Computed values

Crystal, Space group, Theory, Average distance from C to its 4 nearest neighbors [angstrom]
C5Ge3Si2Sn2, P1, r2SCAN, 1.997